1. Nb5Ga3 (space group I4/mcm), (321) surface: r²SCAN specific surface energy 2.34 J m⁻²
2. Ti6In2O (space group C2/m), (100) surface: r²SCAN specific surface energy 1.68 J m⁻²
3. (2 0 1) BiOS surface (space group No. 64): r2SCAN+rVV10 (remark: perhaps lowered by a distortion) specific surface energy 0.56 J m⁻²
4. GaPSe2S2 (space group C2), (20-1) surface: r²SCAN specific surface energy 0.37 J m⁻²
5. (0 0 1) scheelite-type thulium vanadate surface: r²SCAN specific surface energy 0.88 J m⁻²
6. (1 1 -2) ordered IrBr0.5Cl2.5 surface (space group No. 8): r²SCAN specific surface energy 0.37 J m⁻²
7. (0 0 1) KScS2O8 surface (space group No. 12): r2SCAN+rVV10 specific surface energy 0.37 J m⁻²
8. (2 2 1) B2 AlPd surface: r²SCAN specific surface energy 1.57 J m⁻²